Simulation summary

When PtNi2Si4 (space group R-3m) is calculated with HSE, the calculated band gap is 0.0 eV.
We ran rSCAN on C (carbon) (space group Fd-3m) and found that its calculated band gap is 4.3 eV. Experiment gives C (Fd-3m) a band gap of 5.4 eV (diamond, 0 K).